DFT results

Ca2MgPt4Sb3 [P-4m2] by DFT (r2SCAN) → L* 74, a* -3, CIELAB yellow-blue coordinate b* 10, chroma (C*ab) 11
C16H17NO4 [P21] by r2SCAN+rVV10 → ΔEf -0.29 eV atom⁻¹
SrPdPtBi2 [P21/m] by r2SCAN+rVV10 → number of 6p electrons per bismuth atom in filled states 3.5, centre of gravity of the occupied Bi 6p states with respect to the Fermi energy -3.31 eV
Mg6CoSn2 [P-62m] by DFT (r2SCAN) → ρλ product along the least favorable axis 22.8 ×10⁻¹⁶ Ω m²
Li2RhGa [F-43m] by DFT (r2SCAN) → K0 90 GPa
ScGa2 [Imma] by DFT (r2SCAN) → L* 77, a* -2, CIELAB yellow-blue coordinate b* -2, chroma (C*ab) 3
Tm(SeO3)Cl [Pnma] by DFT (r2SCAN) (remark: 4f levels left out) → linear pressure coefficient of Eg -52.4 meV/GPa, calculated bandgap volume deformation potential αV 1.98 eV, incompressibility K 37.8 GPa
YCuGa [Pnma] by DFT (r2SCAN) → shear modulus μ 53.2 GPa, Young's modulus of elasticity 133 GPa, Poisson coefficient 0.25, mass per unit volume 6.54 g/cc, incompressibility K 86.9 GPa, Ranganathan–Ostoja-Starzewski anisotropy index 0.19
CuZn5Ga [C2/c] by DFT (r2SCAN) → interband part of Im ε(ω) at a photon energy of 3 eV 13, interband part of Im ε(ω) at a photon energy of 5 eV 3.0
K3PbCd2F9 [P-3m1] by DFT (r2SCAN) → number of 3p electrons per potassium atom in filled states 6.0, occupied K 3p band centre relative to the VBM -12.31 eV, number of 6s electrons per lead atom in filled states 1.9, occupied Pb 6s band centre relative to the VBM -4.64 eV, number of 6p electrons per lead atom in filled states 0.6, occupied Pb 6p band centre relative to the VBM -3.60 eV
K5BaZrAs4 [Cc] by r2SCAN+rVV10 → magnetization 0.030 T, Fermi-level spin polarization -96 %
InRh5S8 [F-43m] by DFT (r2SCAN) → total magnetic moment per atom 0.14 Bohr magnetons per atom
YBiO2S [P3m1] by DFT (r2SCAN) → volume 17.5 Å^3/atom
V8W [I4/mmm] by DFT (r2SCAN) → principal component of the electric field gradient at the tungsten site -3.27 ×10²¹ V/m², ηQ(W) 0.63
Y5SbAs4 [I4/m] by r2SCAN+rVV10 → absorption cross section per unit volume of a small sphere in water from 400 to 700 nm 12 μm²/μm³, absorption cross section per unit volume of a small sphere in water from 700 to 1350 nm 4.1 μm²/μm³
ZrNiZn2 [Pmmn] by DFT (r2SCAN) → Zr 4d contribution to N(EF) in states per eV per Zr atom 1.08, Ni 3d contribution to N(EF) in states per eV per Ni atom 0.40, Zn 3d contribution to N(EF) in states per eV per Zn atom 0.012
C7H14ClNS2Sn [P-1], 119Sn Mössbauer parameters by r2SCAN+rVV10 → δ(Sn) relative to CaSnO3 or SnO2 1.43 mm/s, Sn quadrupole splitting 3.25 mm/s, principal component of the electric field gradient at the tin site -38.2 ×10²¹ V/m², ηQ(Sn) 0.40
Ti4VIr5 [Pmmm] by DFT (r2SCAN) → mean Ti Bader volume 8.8 Å^3, mean V Bader volume 9.1 Å^3, mean Ir Bader volume 20.3 Å^3
delta-Pu [Fm-3m] by DFT (r2SCAN) → plasma frequency ωp 5.27 eV, vF,rms 3.37 ×10⁵ m/s, product of electrical resistivity ρ and carrier mean free path λ 6.71 ×10⁻¹⁶ Ω m²
Ta2N [P-31m] by DFT (r2SCAN) → absorption cross section per unit volume of a small sphere in water from 400 to 700 nm 11 μm²/μm³, absorption cross section per unit volume of a small sphere in water from 700 to 1350 nm 4.3 μm²/μm³
Ca5Cu2Ir2O12 [P1] by DFT (r2SCAN) → second-order elastic constant C44 52.0 GPa, second-order elastic constant C55 34.1 GPa, second-order elastic constant C66 46.7 GPa, second-order elastic constant C14 4.3 GPa, second-order elastic constant C15 3.5 GPa, second-order elastic constant C16 6.6 GPa
Sr4TeS3 [R-3m] by r2SCAN+rVV10 → ΔEf -2.35 eV atom⁻¹
Mo3MnAl2C2 [P3m1] by DFT (r2SCAN) → magnetization 0.25 T, Fermi-level spin polarization -30 %
La2CrNpS6 [P21/c] by DFT (r2SCAN) → ΔEf -2.03 eV atom⁻¹